Simulation summary

Calculations on gaseous PMe2(tBu)⁺ (doublet, cation of: (tert-butyl)dimethylphosphine) with ωB97X-D3(BJ) yield a shortest centre–ligand P–C bond distance of 1.792 Å, a longest P–C distance from the central atom to a ligand of 1.823 Å, a min ∠C-P-C of 110 ° and a maximum C–P–C valence angle of 114 °.